Computed values

## α-quartz silica, Sn–O defect pair (Sn_Si–O_i), charge -2, C1 symmetry, atom: the defect's O, with 2 Si and 1 Sn as neighbours
DFT (r2SCAN) results
on-site IFC along the stiffest principal axis (rest of the lattice fixed): 28.0 eV/Å²
middle eigenvalue of the on-site force-constant matrix with all other atoms held fixed: 20.3 eV/Å²
lowest eigenvalue of the single-atom Hessian (all other atoms frozen): 6.13 eV/Å²